Computed values

With HSE06 on r2SCAN geometries, we obtain for an O vacancy (charge +1) in amorphous In-Ga mixed oxide with a molar In-to-Ga ratio of 1:5 (remark: not checked against measurements; a learned potential made the glass; such forms are almost never the stable ones; some sites may ionize in a larger cell; some sites aren't minima in HSE06) a standard deviation of the whole ESR pattern from In, Ga and H hyperfine splittings (mean over 25 sites) of 134.5 mT, a standard deviation of the whole ESR pattern from In, Ga and H hyperfine splittings (lowest of 25 sites) of 53.5 mT, a standard deviation of the whole ESR pattern from In, Ga and H hyperfine splittings (highest of 25 sites) of 427.9 mT and a scatter (1σ) of the standard deviation of the whole ESR pattern from In, Ga and H hyperfine splittings (over 25 sites) of 98.5 mT.

With DFT (r2SCAN), we obtain for O replacing N complexed with Al replacing Si (O_{N}–Al_{Si}) in β-Si₃N₄ in P6₃/m (charge q = 0, host site N (CN 3, d(N–Si) = 1.73 Å)) (remark: such values missed their lab check) an initial-state N 1s binding-energy shift from the perfect crystal (one atom 2.2 Å from the defect's centre) of -0.71 eV, an initial-state N 1s binding-energy shift from the perfect crystal (mean over 2 atoms 2.3 Å from the defect's centre) of -0.80 eV, an initial-state Si 2p binding-energy shift from the perfect crystal (mean over 2 atoms 2.3 Å from the defect's centre) of 0.73 eV, an initial-state N 1s binding-energy shift from the perfect crystal (one atom 2.8 Å from the defect's centre) of 0.34 eV, an initial-state N 1s binding-energy shift from the perfect crystal (mean over 2 atoms 3.0 Å from the defect's centre) of 0.08 eV and an initial-state Si 2p binding-energy shift from the perfect crystal (mean over 2 atoms 3.1 Å from the defect's centre) of -0.28 eV.

Calculations on an adlayer of TaCp on Al-terminated Al3Ta(110) (periodic surface cell of 1.4 square nanometres) with rev-vdW-DF2 (remark: not checked against measurements) yield a mean formation energy per adsorbate (0.7 per nm², against Ta(s), CH4(g) and H2(g)) of 5.01 eV, a mean formation energy per adsorbate (1.4 per nm², against Ta(s), CH4(g) and H2(g)) of 4.59 eV, a mean formation energy per adsorbate (2.9 per nm², against Ta(s), CH4(g) and H2(g)) of 4.65 eV and a mean formation energy per adsorbate (4.3 per nm², against Ta(s), CH4(g) and H2(g)) of 5.08 eV.

Calculations on the reaction B2H6(g) → BH3* + BH3(g) (dissociative adsorption) at two neighbouring top atoms (bare Si and bare Si) on H-terminated Si(111) except at the reaction site (1.15 nm² simulation cell) with r2SCAN+rVV10 (remark: the saddle covers only part of the step) yield a zero-point correction to the activation barrier (from the adsorbed state) of -0.10 eV and a zero-point correction to the transition-state energy (relative to the separated reactants) of -0.10 eV.

Calculations on the gas-phase reaction GeMe3(NEt2) → GeMe3(NHEt) + C2H4 with ωB97M-V//PBE0-D3(BJ) (remark: not checked against measurements) yield an activation enthalpy at 298 K (one step) of 257.4 kJ/mol, a Gibbs energy of activation at 298 K and 1 bar (one step) of 259 kJ/mol, a Gibbs energy of activation at 500 K and 1 bar (one step) of 260 kJ/mol and a Gibbs energy of activation at 700 K and 1 bar (one step) of 260 kJ/mol.

Calculations on an O vacancy near the interface of orthorhombic Hf0.5Zr0.5O2(100) on amorphous SiO2 (2.1 Å into the amorphous SiO2 from interface 2, at a site bonded to 2 Si) with DFT (r2SCAN) (remark: one site in one model; a metastable level in HSE06; not converged with the cell's size; the same calculation in HSE06 missed its lab check) yield a transition level above valence band of orthorhombic Hf0.5Zr0.5O2 (+2/+1) of 1.42 eV.

With RPBE//r2SCAN+rVV10, we obtain for the reaction Ge (adatom) + Ga (top layer) → Ge (top layer) + Ga (adatom) (incorporation of an adatom) on GaN(101̄0) clean surface (1.32 nm² simulation cell) (remark: not checked against measurements) an incorporation energy (negative if favourable) of -0.62 eV.

Calculations on an ordered monolayer of the carboxylic acid C13H26O2 (R-COOH → RCOO* + H*, R = dodecyl, H* on a surface anion) on adsorbate-free monoclinic HfO₂(001) surface (surface density 2.53 molecules per nm², 2 in each cell) with optB88-vdW on rev-vdW-DF2 geometries (remark: not checked against measurements; includes a rearrangement of the surface) yield a reaction energy per molecule (from the uncoated surface and the gas, negative if favourable) of -3.88 eV.